The point defect Se_{Te} in cubic Cu₃MoTe₄ (space group P4̄3m, #215) (substituted fraction x = 1/16) was studied in HSE06 hybrid DFT, where its density of states within about 0.4 eV of the Fermi level equals 0.560 states/eV per atom.
Within r2SCAN+SOC, the point defect Ag_{Ge} in orthorhombic copper germanium sulfide (space group Imm2, #44) (substituted fraction x = 1/5) is found to have a density of states within about 0.4 eV of the Fermi level of 0.342 states/eV per atom.
The neutral point defect V_{Hf} in tetragonal MnHf₄ (space group I4/m, #87) (25-atom supercell) was studied in WC, where its density of states within about 0.4 eV of the Fermi level equals 1.012 states/eV per atom.
orthorhombic Au₃Ba₂Si (space group Pmm2, #25) was studied in r2SCAN meta-GGA, where its density of states within about 0.4 eV of the Fermi level equals 0.523 states/eV per atom.
Within GGA-PBEsol, the point defect Si_{Al} (14-fold site) in tetragonal Al₂Ni₄TiSc (space group P4/mmm, #123) (substituted fraction x = 1/8) is found to have a density of states within about 0.4 eV of the Fermi level of 0.667 states/eV per atom.
The neutral point defect V_{Al} in orthorhombic AlIn₂N₂As (space group Imm2, #44) (30-atom supercell) was studied in r2SCAN meta-GGA, where its density of states within about 0.4 eV of the Fermi level equals 0.100 states/eV per atom.
Within GGA-PBEsol, the neutral point defect V_{Pt} in rhombohedral In₄Pd₃Pt (space group R3, #146) (32-atom supercell) (remark: doubtful) is found to have a density of states within about 0.4 eV of the Fermi level of 0.306 states/eV per atom.
Within GGA-PBEsol, the point defect Li_{Ga} in hexagonal GaZnCu₆ (space group P6̄m2, #187) (substituted fraction x = 1/6) is found to have a density of states within about 0.4 eV of the Fermi level of 0.296 states/eV per atom.
The point defect Rh_{Ru} in B2 RuTi (substituted fraction x = 1/16) was studied in HSE12, where its density of states within about 0.4 eV of the Fermi level equals 0.167 states/eV per atom.
hexagonal MoMnP₂ (space group P6₃/mmc, #194) was studied in r2SCAN meta-GGA, where its density of states within about 0.4 eV of the Fermi level equals 0.486 states/eV per atom, its spin polarisation near the Fermi level equals -32.53 % and its largest spin moment on one atom equals 2.555 μB.
The point defect Fe_{Cu} in hexagonal AlCu₂Ti (space group P6₃/mmc, #194) (substituted fraction x = 1/16) was studied in HSE06 hybrid DFT (remark: doubtful: the average over energy may be far from the value at the Fermi level itself, and can even change the other way), where its density of states within about 0.4 eV of the Fermi level equals 0.320 states/eV per atom.
The point defect P_{Se} (site 2 of 2) in hexagonal niobium diselenide (space group P6₃/mmc, #194) (substituted fraction x = 1/32) was studied in r2SCAN+D3(BJ)-ATM+SOC (remark: doubtful: the cells may differ in a second way, such as a distortion that only some of them made, so their differences needn't come from the stated change), where its density of states within about 0.4 eV of the Fermi level equals 0.580 states/eV per atom.
Within HSEsol, the point defect Sb_{Te} in orthorhombic HgAg₂GeS₂Te₂ (space group Fmm2, #42) (substituted fraction x = 1/8) is found to have a density of states within about 0.4 eV of the Fermi level of 0.097 states/eV per atom.
Within r2SCAN+SOC, the neutral point defect Au_{Ti} (8-fold site) in tetragonal ordered TiPdAuIn₀.₅Al₀.₅ (space group P4̄m2, #115) (32-atom supercell) (remark: doubtful: the average over energy may be far from the value at the Fermi level itself, and can even change the other way) is found to have a density of states within about 0.4 eV of the Fermi level of 0.530 states/eV per atom.
The point defect Co_{Ru} in tetragonal Al₄CuRu (space group I4/mmm, #139) (substituted fraction x = 1/4) was studied in AM05, where its density of states within about 0.4 eV of the Fermi level equals 0.474 states/eV per atom.
Within DFT-LDA, TaCr2 (space group I41/amd) is found to have a density of states within about 0.4 eV of the Fermi level of 1.097 states/eV per atom.
The neutral point defect Fe_{Ni} in tetragonal Ni₂PtFe (space group P4/mmm, #123) (32-atom supercell) was studied in r2SCAN+rVV10, where its density of states within about 0.4 eV of the Fermi level equals 0.602 states/eV per atom, its spin polarisation near the Fermi level equals -59.89 %, its net spin moment of the cell equals 44.39 μB and its largest spin moment on one atom equals 3.365 μB.
The point defect Pd_{Pt} in tetragonal Al₆PtSr (space group P4/mmm, #123) (substituted fraction x = 1/4) was studied in r2SCAN meta-GGA, where its density of states within about 0.4 eV of the Fermi level equals 0.271 states/eV per atom.
Within optPBE-vdW, hexagonal ZnHf₂C (space group P6₃/mmc, #194) is found to have a density of states within about 0.4 eV of the Fermi level of 0.596 states/eV per atom.
Within r2SCAN meta-GGA, monoclinic V6C5 (space group C2/m) is found to have a density of states within about 0.4 eV of the Fermi level of 0.462 states/eV per atom.
The neutral point defect Geᵢ in trigonal MoAcGeO₆ (space group P312, #149) (27-atom supercell) was studied in TM (remark: doubtful), where its density of states within about 0.4 eV of the Fermi level equals 0.170 states/eV per atom, its spin polarisation near the Fermi level equals 37.91 %, its net spin moment of the cell equals 2.889 μB and its largest spin moment on one atom equals 1.481 μB.
tetragonal Pt₂V₅Ti (space group P4̄m2, #115) was studied in HSE06 hybrid DFT, where its density of states within about 0.4 eV of the Fermi level equals 0.686 states/eV per atom, its shear modulus (Hill average) equals 124.7 GPa, its Young's modulus (Hill average) equals 318.1 GPa, its highest zone-centre vibration of the computed cell equals 374.6 cm⁻¹, its energy of mixing from Ti3Pt and V3Pt in the Pm-3n structure equals -14.62 meV/atom and its Poisson's ratio (Hill average) equals 0.275.
The point defect Sb_{Sn} in trigonal Sn₃NiPd₂La₃ (space group P31m, #157) (substituted fraction x = 1/9) was studied in r2SCAN meta-GGA, where its density of states within about 0.4 eV of the Fermi level equals 0.441 states/eV per atom.
The neutral point defect V_{Cd} (site 3 of 3) in orthorhombic Cd₅Rh₂ (space group Pbam, #55) (28-atom supercell) was studied in GGA-PBEsol, where its density of states within about 0.4 eV of the Fermi level equals 0.370 states/eV per atom.
orthorhombic Ni₆PtMo (space group Fmmm, #69) was studied in HISS, where its density of states within about 0.4 eV of the Fermi level equals 0.518 states/eV per atom.
orthorhombic Al₂Pd₅U (space group Fmmm, #69) was studied in HSE06 hybrid DFT, where its density of states within about 0.4 eV of the Fermi level equals 0.207 states/eV per atom, its spin polarisation near the Fermi level equals 5.19 % and its largest spin moment on one atom equals 1.921 μB.
trigonal ScMgSe₂ (space group P3̄m1, #164) was studied in DFT-LDA, where its density of states within about 0.4 eV of the Fermi level equals 0.387 states/eV per atom.
Within HSE06 hybrid DFT, a neutral W-on-Ta antisite (next to 8 Ta) in Ta7W5 (space group Cmmm) (24-atom cell) is found to have a density of states within about 0.4 eV of the Fermi level of 0.663 states/eV per atom.
Ti3Pt (space group Pm-3n) was studied in SOGGA, where its density of states within about 0.4 eV of the Fermi level equals 1.252 states/eV per atom.
Within r2SCAN meta-GGA, antiperovskite InSm₃N is found to have a density of states within about 0.4 eV of the Fermi level of 1.986 states/eV per atom, a spin polarisation near the Fermi level of 68.62 % and a largest spin moment on one atom of 5.362 μB.
Within WC, tetragonal CrZrBa₂O₆ (space group I4/mmm, #139) is found to have a density of states within about 0.4 eV of the Fermi level of 0.313 states/eV per atom, a spin polarisation near the Fermi level of 99.98 % and a largest spin moment on one atom of 1.906 μB.
A neutral Ge vacancy (site 3 of 10) in Ge10Si3C3 (space group P3m1) (48-atom cell) was studied in HSE06 hybrid DFT (remark: doubtful: a label or description may not fit the structure that was computed), where its density of states within about 0.4 eV of the Fermi level equals 0.128 states/eV per atom.